Calculated properties

Task: estimate the r2SCAN meta-GGA result for La$_{2}$InO$_{2}$ (space group I4/mmm) (under biaxial strain of -0.8% in the (001) plane).
Answer: density of states N(E) averaged over approximately E$_{F}$ ± 0.2 eV 0.838 states/eV per atom, strain energy per atom 0.634 meV atom⁻¹ and mean biaxial stress (tension positive) -0.902 GPa

Task: estimate the rev-vdW-DF2 result for VTiTaC$_{3}$ (space group Imm2).
Answer: density of states N(E) averaged over approximately E$_{F}$ ± 0.2 eV 0.389 states/eV per atom

Task: estimate the DFT-LDA result for TiNi$_{2}$Si$_{6}$ (space group P-3m1).
Answer: density of states N(E) averaged over approximately E$_{F}$ ± 0.2 eV 0.410 states/eV per atom

Q: What does GAM give for Pd$_{2}$B (space group Pnnm) (under biaxial strain of +0.75% in the (001) plane)?
A: The density of states N(E) averaged over approximately E$_{F}$ ± 0.2 eV is 0.279 states/eV per atom.

Task: estimate the DFT (PBEsol) result for Pt$_{3}$Cu$_{4}$ (space group R3m) (under biaxial strain of +2% in the (0001) plane).
Answer: density of states N(E) averaged over approximately E$_{F}$ ± 0.2 eV 0.549 states/eV per atom, strain energy per atom 12.21 meV atom⁻¹ and mean biaxial stress (tension positive) 7.015 GPa

Task: estimate the HSE06 hybrid DFT result for Ti$_{2}$Fe$_{2}$RhPdAl$_{2}$ (space group P-4m2).
Answer: density of states N(E) averaged over approximately E$_{F}$ ± 0.2 eV 0.162 states/eV per atom, spin polarization near E$_{F}$ 98.67 % and maximum site-projected spin moment 1.588 Bohr magnetons

Q: What does r2SCAN meta-GGA give for Ta$_{2}$Nb$_{5}$ (space group I4/mmm) (under biaxial strain of -2% in the (001) plane)?
A: The density of states N(E) averaged over approximately E$_{F}$ ± 0.2 eV is 1.378 states/eV per atom, the strain energy per atom is 12.24 meV atom⁻¹ and the mean biaxial stress (tension positive) is -5.293 GPa.

Task: estimate the r2SCAN meta-GGA result for OsPd$_{8}$ (space group I4/mmm) (remark: doubtful: two programs disagree under PBEsol).
Answer: density of states N(E) averaged over approximately E$_{F}$ ± 0.2 eV 1.174 states/eV per atom and maximum site-projected spin moment 1.609 Bohr magnetons